Simulation summary

We ran HISS on TiTeS [Cm] (remark: doubtful: it includes the strain energy of another functional's geometry) and found that its energy of mixing ΔE$_{mix}$ (reference states: TiTe$_{2}$ and TiS$_{2}$, both in space group R3m) is 0.152 meV/atom.